DFT results

cristobalite-like germanium(IV) selenide (I-42d, no. 122), oxygen at an interstitial site / r2SCAN+rVV10 (remark: the guest may have taken a host atom's site) / distance from the O atom to its nearest neighbour, Ge (charge 0): 1.82 Å
alpha-germanium(II) telluride (R3m, no. 160), oxygen at an interstitial site / HSE06 / distance from the O atom to its nearest neighbour, Ge (charge 0): 1.79 Å / distance from the O atom to its nearest neighbour, Ge (charge -2): 1.94 Å
extra O atom on the surface of free-standing puckered monolayer GeSe / HSE06 (remark: the same atoms are lower as another defect; such sites, shapes and spins missed their lab check) / distance from the O atom to its nearest neighbour, Ge (charge -2): 1.81 Å / height of the O atom above the sheet's outer atomic plane (charge -2): 0.99 Å / Bader charge of the O atom (charge -2): -1.31 e